Computed values

1. monoclinic Sr$_{2}$PdSn$_{3}$ in No. 8, 119Sn Mössbauer spectrum: DFT (r2SCAN) average Mössbauer isomer shift (IS) referenced to CaSnO$_{3}$ or SnO$_{2}$ 2.13 mm/s
2. monoclinic Cs$_{2}$CrH$_{4}$F$_{10}$ in No. 14: r²SCAN+U elastic constant C$_{46}$ 0.9 GPa